Computed values

PBEsol on HSE06 geometries run on 4H-silicon carbide (space group No. 186), O_C-S_C pair, 4H polytype, charge +1, spin 1/2, on the hexagonal site of C and the hexagonal site of C, about C1 symmetry, nucleus: Si with 3 C at 1.83 to 1.85 Å and 1 S at 2.17 Å, 4.55 Å from the atom with the most spin (remark: probably depends on the cell's size; sensitive to the k-mesh; rough, as it's sensitive to the k-mesh; the isotropic part lacks core polarization) finished: Fermi-contact hyperfine coupling a for silicon-29 = -50.3 MHz, anisotropic ²⁹Si hyperfine constant b (A∥ = a + 2b) = -1.07 MHz
r2SCAN on HSE06 geometries run on silicon-I, Sb_Si-Te_Si pair, charge 0, spin 1/2, about C3v symmetry, nucleus: Si with 4 Si at 2.35 to 2.36 Å, 3.87 Å from the atom with the most spin, mean of 3 alike (remark: the cell is far too small for this state; the isotropic part lacks core polarization) finished: Fermi-contact hyperfine coupling a for silicon-29 = -8.27 MHz, anisotropic ²⁹Si hyperfine constant b (A∥ = a + 2b) = -0.94 MHz
r2SCAN on HSE06 geometries run on zircon-type hafnium orthosilicate, Al_Si-F_O pair, charge -1, spin 1/2, about Cs symmetry, nucleus: Si with 4 O at 1.60 to 1.63 Å, 3.6 Å from the atom with the most spin (remark: this charge is never the stable one; the isotropic part lacks core polarization) finished: Fermi-contact hyperfine coupling a for silicon-29 = -1.80 MHz, anisotropic ²⁹Si hyperfine constant b (A∥ = a + 2b) = -1.27 MHz
DD-PBE0 on HSE06 geometries run on alpha-quartz silicon dioxide (space group No. 154), S_O-V_O pair, charge -1, spin 1/2, about C1 symmetry, nucleus: Si with 2 O at 1.66 to 1.69 Å, 1 S at 2.15 Å and 1 Si at 2.37 Å, with the most spin (remark: a lower, rearranged state exists; the isotropic part lacks core polarization) finished: Fermi-contact hyperfine coupling a for silicon-29 = -600 MHz, anisotropic ²⁹Si hyperfine constant b (A∥ = a + 2b) = -27.6 MHz
HSE run on zinc blende Si0.5Ge0.5 (space group No. 216), point defect Mn_i, an ordered alloy, charge 0, spin 3/2, about C3v symmetry, nucleus: Si with 4 Ge at 2.40 Å, 9.91 Å from the atom with the most spin, mean of 3 alike (remark: the ground state is unsure; the isotropic part lacks core polarization) finished: Fermi-contact hyperfine coupling a for silicon-29 = 3.64 MHz, anisotropic ²⁹Si hyperfine constant b (A∥ = a + 2b) = 0.09 MHz
DD-PBE0 on HSE06 geometries run on β-Si3N4 (space group P63/m), C on Si's site next to Mg on Si's site, charge -1, spin 1/2, about C1 symmetry, nucleus: Si with 4 N at 1.68 to 1.75 Å, 3.24 Å from the atom with the most spin (remark: the isotropic part lacks core polarization) finished: Fermi-contact hyperfine coupling a for silicon-29 = 11.3 MHz, anisotropic ²⁹Si hyperfine constant b (A∥ = a + 2b) = -0.68 MHz